First-principles data

DFT (r2SCAN) predicts that Zr3VN4 (Pmm2) (lattice parameters set to Zr3TiN4 values) has a resistivity at 300 K of 74 μΩ cm.

DFT (r2SCAN) predicts that FeAuNi (I4mm) has a bulk modulus of 173 GPa.

DFT (r2SCAN) predicts that YFCl2 (C2/c) has a volume of 21 Å³ per atom.

DFT-LDA gives MgLaZn2In (I-4m2) a volume of 21 Å³ per atom.